Mn at the Σ7(321)[-111] symmetric tilt GB in fcc Cu, substituted for Cu, areal solute concentration 4.18 atoms/nm² by PBEsol + Landauer transport (remark: the same calculation in r2SCAN missed its lab check on pure metals' clean boundaries; the solute changed the boundary's structure; the functionals differ widely on the added resistance; what a magnetic solute adds depends strongly on the functional; may not be converged) => excess specific resistance relative to the clean boundary 0.101 fΩ m², area-specific resistance 0.256 fΩ m², electron reflection coefficient R (mean) 22.7 %, Landauer conductance divided by cross-sectional area 0.8852 ×10¹⁵ S/m²
C at the Σ3 (112)[1-10] coherent twin boundary in bcc W, interstitial occupancy, solute areal density of 1.36×10¹⁴ cm⁻² by PBEsol + Landauer transport (remark: the same calculation in r2SCAN missed its lab check on pure metals' clean boundaries; may not be converged) => excess specific resistance relative to the clean boundary -0.002 fΩ m², area-specific resistance 0.962 fΩ m², electron reflection coefficient R (mean) 47.0 %, Landauer conductance divided by cross-sectional area 0.4883 ×10¹⁵ S/m²
fcc Ir Σ3(112)[1-10] symmetric tilt GB with W solute, substituted for Ir, areal solute concentration 1.38 atoms/nm² by LAK + Landauer transport (remark: the same calculation in r2SCAN missed its lab check on pure metals' clean boundaries; the solute hardly binds there; the solute's site lies off the boundary plane; may not be converged) => excess specific resistance relative to the clean boundary 0.059 fΩ m², area-specific resistance 0.662 fΩ m², electron reflection coefficient R (mean) 56.5 %, Landauer conductance divided by cross-sectional area 0.8532 ×10¹⁵ S/m²